Simulation summary

Formula  System  Method  Remark  Result
clean (-111)-oriented monoclinic HfO2 surface  surface Hf atom (bonded to 6 O, and to F of the adsorbate; 1.3 Å below the adsorbate-free surface's top heavy atom; one of 2 alike) beside intact adsorbed WF6, coverage 0.76 per nm²  HSE06 ΔSCF on r²SCAN+rVV10 geometries  its lab check passed, but had no case like this; at best metastable, as a reacted form is lower; less sure for a transition metal in a compound  core-level Hf 4f7/2 binding-energy shift (relative to the substrate's own line) 0.18 eV
α-cristobalite SiO2(101) with 4.9 single silanols per nm²  Hf atom (in Cl3H2HfO2Y; bonded to O and 3 Cl) of the adsorbed product of the step Y-O-H* + HfCl4 → Y-O-HfCl3* + HCl (earlier: YCp3 binds at O-H and loses Cp as CpH, then H2O replaces the grafted group's Cp with OH, releasing CpH (twice)), coverage 0.61 per nm²  PBEsol ΔSCF on r²SCAN+rVV10 geometries  not checked against measurements; one OH had gained or lost an atom beforehand, which the equation doesn't show; the product may have lower forms; less sure for a transition metal in a compound  core-level Hf 4f7/2 binding-energy shift (relative to Hf bonded to 4 Cl in gaseous HfCl4) -1.40 eV